Simulation summary

crystal, case, functional, remark, infrared band strength per cell for out-of-plane polarisation [km/mol]
"SiO2(101) (α-cristobalite, 4.9 NH2/nm²)", "band of the Si-N stretch of NH2 bonded to Si (3 modes per cell) at the reacting site before the step N-H* + Hf(NEtMe)4 → N-Hf(NEtMe)3* + HNEtMe, 1.6 nm² cell", rev-vdW-DF2, not checked against measurements; one of several forms of this termination, 140